Simulation summary

DFT (PBEsol) predicts that PbBa3S2O10 (Cm) (remark: doubtful: it includes the strain energy of another functional's geometry) has a formation energy referenced to the C2/m phases of Pb2SO5 and Ba2SO5 of -45.48 meV atom⁻¹.